- MgInS2I [P2/m]: PBE+D3(BJ) (remark: doubtful) hole effective mass (harmonic mean over directions) 0.799 m_0
- Ge₄SSeTe₂ [Pm, monoclinic], -2% biaxial strain parallel to (001): rev-vdW-DF2 strain energy per atom 6.278 meV per atom, mean in-plane stress σ$_{∥}$ (positive = tensile) -1.980 GPa
- Hf$_{2}$CN [Pmmn, no. 59], ε$_{biax}$ = -0.8% in the (100) plane: GGA-PBE lattice constant a 3.274 angstrom, b lattice parameter 4.558 angstrom, length of lattice vector c 6.476 angstrom, density ρ 13.16 g/cm3, average nearest-neighbor distance ⟨d$_{NN}$⟩ 2.271 angstrom, minimum first-shell distance around N 2.280 angstrom
- B$_{3}$N$_{2}$P [Imm2, no. 44], under uniaxial strain of +1.6% in the [100] direction: GGA-PBE (remark: doubtful) hole effective mass (harmonic mean over directions) 0.323 m_0
- LaY5Al2O12 [Cm], +1.12% shear strain between [001] and [010]: GGA-PBEsol CBM effective mass 0.50 m_0
- AlN [P63/mmc]: r2SCAN+rVV10 hole effective mass (harmonic mean over directions) 1.984 m_0
- Li2GeWTe6 [R3]: rev-vdW-DF2 calculated electronic band gap 0.00 eV
- Ag$_{2}$VO$_{3}$ [P2$_{1}$/c, no. 14]: PBE+U cell volume per atom 14.3 A^3/atom
- CaGeCrO4 [Pnma]: PBE+U formation energy per atom -2.51 eV/atom
- TiGePTe$_{2}$, two-dimensional (2D) nanosheet: GGA-PBEsol lattice constant a 3.577 angstrom, average nearest-neighbor distance ⟨d$_{NN}$⟩ 2.645 angstrom, vertical distance between the top and bottom atoms 6.829 angstrom, minimum first-shell distance around Ge 2.672 angstrom, first-shell Ge bond distance (max.) 2.811 angstrom
- CeCu2SiGe [I4mm], -1.6% biaxial strain in the (100) plane: GGA-PBEsol mean in-plane stress σ$_{∥}$ (positive = tensile) -4.172 GPa
- Al$_{3}$P$_{2}$N [Cmc2$_{1}$, no. 36]: HSE06@PBE calculated electronic band gap 2.70 eV
- ZnIn$_{2}$O$_{4}$ [I4/mmm, no. 139], at the lattice parameters of ZnLa$_{2}$O$_{4}$: AM05 density of states N(E) averaged over approximately E$_{F}$ ± 0.2 eV 0.119 states/eV per atom
- Pb$_{2}$SeTe [Pm, no. 6], ε$_{biax}$ = +3% in the (010) plane, all other strains zero: GFN1-xTB (tight binding) strain energy per atom 21.37 meV per atom, mean in-plane stress σ$_{∥}$ (positive = tensile) 3.490 GPa
- Cd2AsCl [P3m1]: GGA-PBE cell volume per atom 31.3 A^3/atom
- Al$_{2}$NP [P3m1, no. 156]: GGA-PBE C44 51.75 GPa
- Ni2AuAlSb2 [R3m], -3.6% biaxial strain in the (0001) plane: GGA-PBEsol (0001) out-of-plane strain 4.802 %
- CoSi [P6$_{3}$/mmc, no. 194]: rSCAN density of states N(E) averaged over approximately E$_{F}$ ± 0.2 eV 0.831 states/eV per atom, E − E(P213) 728.5 meV per atom
- SrLaFe2O5 [Pmc21]: PBE+U lattice constant a 3.972 angstrom, b lattice parameter 7.892 angstrom, length of lattice vector c 8.044 angstrom
- C49 TiSi$_{2}$ [Cmcm, no. 63], shear strain of +1.5% between the [100] and [010] directions: r²SCAN calculated electronic band gap 0.00 eV; vs expt.: unstrained TiSi2 (C49, Cmcm): band gap 0 eV (metallic, no gap)
- CuAlTe$_{2}$ [P3m1, no. 156], ε$_{biax}$ = -2% in the (0001) plane: GGA-PBEsol calculated electronic band gap 0.00 eV; vs expt.: unstrained CuAlTe2 (I-42d): band gap 2.06 eV (approximate)
- 19H-SiC [P3m1], +2.4% biaxial strain in the (0001) plane: GGA-PBE lattice constant a 3.169 angstrom, length of lattice vector c 47.89 angstrom, density ρ 3.038 g/cm3, average nearest-neighbor distance ⟨d$_{NN}$⟩ 1.905 angstrom, minimum first-shell distance around Si 1.902 angstrom, first-shell Si bond distance (max.) 1.932 angstrom; vs expt.: unstrained SiC (phase not stated): density 3200 kg/m³, or 3.2 g/cm³ (filament); unstrained SiC (α, 19-layer, P3m1): a = 3.073, c = 47.75 Å
- Ta$_{3}$WC$_{4}$ [C2/c, no. 15], under uniaxial strain of -0.8% in the [100] direction: LDA first-shell Ta bond distance (max.) 2.232 angstrom, average lateral strain 0.216 %
- MnI$_{2}$, two-dimensional (2D) nanosheet, -1% uniaxial strain along the shortest lattice vector: GGA-PBEsol net magnetic moment μ 0.00 Bohr magnetons per atom
- MgCd$_{2}$Te$_{3}$ [Imm2, no. 44]: GGA-PBEsol CBM effective mass 0.10 m_0
- alpha-Sr$_{2}$VO$_{4}$, ε$_{biax}$ = +1.5% in the (110) plane, all other strains zero: r²SCAN average nearest-neighbor distance ⟨d$_{NN}$⟩ 2.127 angstrom, minimum first-shell distance around V 1.914 angstrom, first-shell V bond distance (max.) 2.019 angstrom
- Al3B5As8 [Pm]: PBE+D3(BJ) minimum first-shell distance around As 2.009 angstrom, first-shell As bond distance (max.) 2.194 angstrom
- HFeSe2 [P-1]: GGA-PBEsol cell volume per atom 16.0 A^3/atom
- PbHgZnS$_{3}$ [P3m1, no. 156]: GLLB-SC hole effective mass (harmonic mean over directions) 0.539 m_0
- SrCaRu2O6 [P4/mmm]: GGA-PBEsol spin polarisation of the electronic states near the Fermi level 9.01 %, G$_{VRH}$ 72.14 GPa, polycrystalline Young's modulus (Hill) 191.8 GPa, C11 332.6 GPa, C12 130.1 GPa, C13 112.5 GPa
- WMoS$_{2}$Se$_{2}$ [P3m1, no. 156]: r2SCAN+rVV10 (remark: doubtful: it includes the strain energy of another functional's geometry) formation energy per atom -0.83 eV/atom
- Cs-I: r²SCAN lattice constant a 6.248 angstrom, density ρ 1.809 g/cm3, average nearest-neighbor distance ⟨d$_{NN}$⟩ 5.411 angstrom, d$_{min}$(Cs–any atom) 5.411 angstrom; vs expt.: a = 6.06 Å (bcc), density 1.892 g/cm³ (291 K)